acid ionization of [In(NH3)3(H2O)3]³⁺ in water to H⁺ and the conjugate base [In(NH3)3(OH)(H2O)2]²⁺
functional: PBE0-D3(BJ)/SMD//B3LYP-D4 with 12 explicit outer waters
remark: the same calculation in ωB97M-V/SMD missed its lab check; the method's mean absolute error on like measurements is 2.2 log units
acid dissociation constant (pKa) at 25 °C: 2.7

the aqueous equilibrium [Ga(CH3N5)(OH)(H2O)4]²⁺ ⇌ [Ga(CH3N5)(OH)2(H2O)3]⁺ + H⁺, ligand, in any protonation state: 5-aminotetrazolate
functional: ωB97M-V/SMD//B3LYP-D4 with no outer waters and a literature proton hydration energy
remark: this method missed its lab check; the method's mean absolute error on like measurements is 4.1 log units
acid dissociation constant (pKa) at 25 °C: 1.0
ΔrG⦵(25 °C): 5.5 kJ mol⁻¹

protolytic equilibrium [Fe(C6H5O7)(H2O)3] ⇌ [Fe(C6H5O7)(OH)(H2O)2]⁻ + H⁺ in aqueous medium, ligand, in any protonation state: citrate
functional: PBE0-D3(BJ)/SMD//B3LYP-D4 with 12 explicit outer waters
remark: the same calculation in ωB97M-V/SMD missed its lab check; the method's mean absolute error on like measurements is 2.2 log units
acid dissociation constant (pKa) at 25 °C: 2.6

protolytic equilibrium [ReO3Cl(H2O)2] ⇌ [ReO3Cl(OH)(H2O)]⁻ + H⁺ in aqueous medium
functional: ωB97M-V/C-PCM//B3LYP-D4 with no outer waters and a literature proton hydration energy
remark: the same calculation in ωB97M-V/SMD missed its lab check
acid dissociation constant (pKa) at 25 °C: -3.2

the aqueous equilibrium C2H4N3⁺ ⇌ C2H3N3 + H⁺, ligand, in any protonation state: 1,2,4-triazole
functional: ωB97M-V/SMD//B3LYP-D4 with 12 explicit outer waters plus a DLPNO-CCSD(T) correction found without them
remark: the method's mean absolute error on like measurements is 1.0 log units
acid dissociation constant (pKa) at 25 °C: 2.5

aqueous equilibrium [Si(C2H3O2)(OH)4]⁻ ⇌ [SiO2(C2H3O2)(OH)]²⁻ + H2O + H⁺, ligand, in any protonation state: acetate
functional: ωB97M-V/SMD//B3LYP-D4 with 12 explicit outer waters
remark: this method missed its lab check; the method's mean absolute error on like measurements is 1.6 log units
acid dissociation constant (pKa) at 25 °C: 10.8
ΔrG⦵(25 °C): 61.9 kJ mol⁻¹

the aqueous equilibrium [Ru(SO4)(H2O)5]⁺ ⇌ [Ru(SO4)(OH)(H2O)4] + H⁺, ligand, in any protonation state: sulfate
functional: PBE0-D3(BJ)/SMD//B3LYP-D4 with no outer waters and a literature proton hydration energy
remark: the same calculation in ωB97M-V/SMD missed its lab check; the method's mean absolute error on like measurements is 4.1 log units
acid dissociation constant (pKa) at 25 °C: 0.8

[WO2(OH)2(H2O)2](aq) ⇌ [WO3(OH)]⁻(aq) + 2 H2O + H⁺(aq)
functional: DLPNO-CCSD(T)/CBS//B3LYP-D4 plus ωB97M-V/SMD solvation with no outer waters and a literature proton hydration energy
remark: the same calculation in ωB97M-V/SMD missed its lab check; the method's mean absolute error on like measurements is 4.4 log units
acid dissociation constant (pKa) at 25 °C: 0.5

acid–base equilibrium [WO(OH)(H2O)4]²⁺ ⇌ H⁺ + [WO(OH)2(H2O)3]⁺ in aqueous medium
functional: ωB97M-V/SMD//B3LYP-D4 with no outer waters and a literature proton hydration energy
remark: this method missed its lab check; the method's mean absolute error on like measurements is 4.1 log units
acid dissociation constant (pKa) at 25 °C: -8.2
ΔrG⦵(25 °C): -46.7 kJ mol⁻¹

dissociation equilibrium [LaF(H2O)8]²⁺ ⇄ H⁺ + [LaF(OH)(H2O)6]⁺ + H2O in aqueous medium
functional: ωB97M-V/C-PCM//B3LYP-D4 with no outer waters and a literature proton hydration energy
remark: the same calculation in ωB97M-V/SMD missed its lab check
acid dissociation constant (pKa) at 25 °C: 10.8

dissociation equilibrium [TiO(C2H2O4)(H2O)4]²⁺ ⇄ H⁺ + [Ti(C2O4)(OH)(H2O)3]⁺ + H2O in aqueous medium, ligand, in any protonation state: oxalate
functional: ωB97M-V/SMD//B3LYP-D4 with 12 explicit outer waters plus a DLPNO-CCSD(T) correction found without them
remark: the same calculation in ωB97M-V/SMD missed its lab check; the method's mean absolute error on like measurements is 1.9 log units; a structure keeps a stray imaginary mode
acid dissociation constant (pKa) at 25 °C: 0.8

H⁺ dissociation from C5H10NO4⁺ (the conjugate acid of C5H9NO4) in aqueous medium, ligand, in any protonation state: L-glutamate
functional: DLPNO-CCSD(T)/CBS//B3LYP-D4 plus ωB97M-V/SMD solvation with no outer waters and a literature proton hydration energy
remark: the same calculation in ωB97M-V/SMD missed its lab check; the method's mean absolute error on like measurements is 3.2 log units
acid dissociation constant (pKa) at 25 °C: 2.5

the aqueous equilibrium C3H4NS⁺ ⇌ C3H3NS + H⁺, ligand, in any protonation state: thiazole
functional: PBE0-D3(BJ)/SMD//B3LYP-D4 with 12 explicit outer waters
remark: the method's mean absolute error on like measurements is 1.6 log units
acid dissociation constant (pKa) at 25 °C: 1.0

protolytic equilibrium [Ta(H3SiO4)(OH)4(H2O)] ⇌ [TaO(H3SiO4)(OH)3(H2O)]⁻ + H⁺ in aqueous medium, ligand, in any protonation state: silicate
functional: r2SCAN-D4/SMD//B3LYP-D4 with no outer waters and a literature proton hydration energy
remark: the same calculation in ωB97M-V/SMD missed its lab check; the method's mean absolute error on like measurements is 4.0 log units
acid dissociation constant (pKa) at 25 °C: 6.2

protolytic equilibrium [WO2(H2PO4)(OH)(H2O)2] ⇌ [WO2(HPO4)(OH)(H2O)2]⁻ + H⁺ in aqueous medium, ligand, in any protonation state: phosphate
functional: ωB97M-V/SMD//B3LYP-D4 with 12 explicit outer waters plus a DLPNO-CCSD(T) correction found without them
remark: the same calculation in ωB97M-V/SMD missed its lab check; the method's mean absolute error on like measurements is 1.9 log units
acid dissociation constant (pKa) at 25 °C: 0.8

H⁺ release from [Hg(NH3)(H2O)5]²⁺ yielding [Hg(NH3)(OH)(H2O)2]⁺ + 2 H2O in water
functional: ωB97M-V/SMD//B3LYP-D4 with 12 explicit outer waters
remark: this method missed its lab check; the method's mean absolute error on like measurements is 1.6 log units
acid dissociation constant (pKa) at 25 °C: 3.0
ΔrG⦵(25 °C): 16.9 kJ mol⁻¹

H⁺ dissociation from C2H9N2⁺ (the conjugate acid of C2H8N2) in aqueous medium, ligand, in any protonation state: ethylenediamine
functional: LC-ωPBE-D3(BJ)/SMD//B3LYP-D4 with no outer waters and a literature proton hydration energy
remark: the same calculation in ωB97M-V/SMD missed its lab check; the method's mean absolute error on like measurements is 3.8 log units
acid dissociation constant (pKa) at 25 °C: 11.6

reaction [Ge(C2O4)(OH)3(H2O)]⁻(aq) ⇌ [Ge(C2O4)(OH)4]²⁻(aq) + H⁺(aq), ligand, in any protonation state: oxalate
functional: PBE0-D3(BJ)/SMD//B3LYP-D4 with no outer waters and a literature proton hydration energy
remark: the same calculation in ωB97M-V/SMD missed its lab check; the method's mean absolute error on like measurements is 4.1 log units
acid dissociation constant (pKa) at 25 °C: 8.3

protolytic equilibrium [TiOCl2(H2O)3] ⇌ [TiOCl2(OH)(H2O)2]⁻ + H⁺ in aqueous medium
functional: DLPNO-CCSD(T)/CBS//B3LYP-D4 plus ωB97M-V/SMD solvation with no outer waters and a literature proton hydration energy
remark: the same calculation in ωB97M-V/SMD missed its lab check; the method's mean absolute error on like measurements is 4.4 log units; a structure keeps a stray imaginary mode
acid dissociation constant (pKa) at 25 °C: 4.7

the aqueous equilibrium [Si(C6H5O2)(OH)3] ⇌ [Si(C6H4O2)(OH)3]⁻ + H⁺, ligand, in any protonation state: catecholate
functional: r2SCAN-D4/SMD//B3LYP-D4 with 12 explicit outer waters
remark: the same calculation in ωB97M-V/SMD missed its lab check; the method's mean absolute error on like measurements is 2.6 log units
acid dissociation constant (pKa) at 25 °C: 2.9

reaction [Hg(OH)(H2O)2]⁺(aq) ⇌ [Hg(OH)2(H2O)](aq) + H⁺(aq)
functional: PBE0-D3(BJ)/SMD//B3LYP-D4 with no outer waters and a literature proton hydration energy
remark: the same calculation in ωB97M-V/SMD missed its lab check; the method's mean absolute error on like measurements is 4.1 log units
acid dissociation constant (pKa) at 25 °C: -1.0

the aqueous equilibrium [MoO2(O2)(H2O)2] ⇌ [MoO2(O2)(OH)]⁻ + H2O + H⁺, ligand, in any protonation state: peroxide
functional: ωB97M-V/SMD//B3LYP-D4 with no outer waters and a literature proton hydration energy
remark: this method missed its lab check; the method's mean absolute error on like measurements is 4.1 log units
acid dissociation constant (pKa) at 25 °C: -6.0
ΔrG⦵(25 °C): -34.4 kJ mol⁻¹

acid–base equilibrium [Ni(C3H4N2)(H2O)5]²⁺ ⇌ H⁺ + [Ni(C3H4N2)(OH)(H2O)4]⁺ in aqueous medium, ligand, in any protonation state: imidazole
functional: ωB97M-V/SMD//B3LYP-D4 with no outer waters and a literature proton hydration energy
remark: this method missed its lab check; the method's mean absolute error on like measurements is 4.1 log units
acid dissociation constant (pKa) at 25 °C: 12.0
ΔrG⦵(25 °C): 68.5 kJ mol⁻¹

acid–base equilibrium [Rh(OH)(H2O)5]²⁺ ⇌ H⁺ + [Rh(OH)2(H2O)4]⁺ in aqueous medium
functional: r2SCAN-D4/SMD//B3LYP-D4 with 12 explicit outer waters
remark: the same calculation in ωB97M-V/SMD missed its lab check; the method's mean absolute error on like measurements is 2.6 log units
acid dissociation constant (pKa) at 25 °C: 2.4

the aqueous equilibrium [Cu(OH)(H2O)5]⁺ ⇌ [Cu(OH)2(H2O)3] + H2O + H⁺
functional: r2SCAN-D4/SMD//B3LYP-D4 with 12 explicit outer waters
remark: the same calculation in ωB97M-V/SMD missed its lab check; the method's mean absolute error on like measurements is 2.6 log units
acid dissociation constant (pKa) at 25 °C: 6.2

the aqueous equilibrium [NbO(OH)4(H2O)]⁻ ⇌ [NbO2(OH)3]²⁻ + H2O + H⁺
functional: r2SCAN-D4/SMD//B3LYP-D4 with 12 explicit outer waters
remark: the same calculation in ωB97M-V/SMD missed its lab check; the method's mean absolute error on like measurements is 2.6 log units
acid dissociation constant (pKa) at 25 °C: 9.0

[VO(OH)(H2O)4]⁺ = [VO(OH)2(H2O)2] + H2O + H⁺ (aqueous)
functional: r2SCAN-D4/SMD//B3LYP-D4 with 12 explicit outer waters
remark: the same calculation in ωB97M-V/SMD missed its lab check; the method's mean absolute error on like measurements is 2.6 log units
acid dissociation constant (pKa) at 25 °C: 2.3

aqueous equilibrium [Ca(OH)(H2O)6]⁺ + H2O ⇌ [Ca(OH)2(H2O)6] + H⁺
functional: LC-ωPBE-D3(BJ)/SMD//B3LYP-D4 with no outer waters and a literature proton hydration energy
remark: the same calculation in ωB97M-V/SMD missed its lab check; the method's mean absolute error on like measurements is 4.1 log units
acid dissociation constant (pKa) at 25 °C: 18.8

the aqueous equilibrium [Ag(C2H3N3)(H2O)2]⁺ ⇌ [Ag(C2H2N3)(H2O)] + H2O + H⁺, ligand, in any protonation state: 1,2,4-triazole
functional: LC-ωPBE-D3(BJ)/SMD//B3LYP-D4 with no outer waters and a literature proton hydration energy
remark: the same calculation in ωB97M-V/SMD missed its lab check; the method's mean absolute error on like measurements is 4.1 log units
acid dissociation constant (pKa) at 25 °C: 9.7

acid–base equilibrium [Al(C6H5O2)(H2O)4]²⁺ ⇌ H⁺ + [Al(C6H4O2)(H2O)4]⁺ in aqueous medium, ligand, in any protonation state: catecholate
functional: r2SCAN-D4/SMD//B3LYP-D4 with no outer waters and a literature proton hydration energy
remark: the same calculation in ωB97M-V/SMD missed its lab check; the method's mean absolute error on like measurements is 4.0 log units
acid dissociation constant (pKa) at 25 °C: -3.5

the aqueous equilibrium [Ge(OH)2(H2O)] ⇌ [Ge(OH)3]⁻ + H⁺
functional: PBE0-D3(BJ)/SMD//B3LYP-D4 with 12 explicit outer waters
remark: the same calculation in ωB97M-V/SMD missed its lab check; the method's mean absolute error on like measurements is 2.2 log units
acid dissociation constant (pKa) at 25 °C: 6.3

acid–base equilibrium [Fe(NH2OH)(H2O)5]²⁺ ⇌ H⁺ + [Fe(NH2OH)(OH)(H2O)4]⁺ in aqueous medium, ligand, in any protonation state: hydroxylamine
functional: PBE0-D3(BJ)/SMD//B3LYP-D4 with no outer waters and a literature proton hydration energy
remark: the same calculation in ωB97M-V/SMD missed its lab check; the method's mean absolute error on like measurements is 4.1 log units
acid dissociation constant (pKa) at 25 °C: 6.9